DFT results

## monoclinic ordered Hf0.25Zr0.25Ti0.5SSe (space group C2/m)
TPSS results
remark: doubtful: it includes the strain energy of another functional's geometry
energy of mixing from ZrTiS2Se2 and HfTiS2Se2 in the P2/m structure: 0.210 meV/atom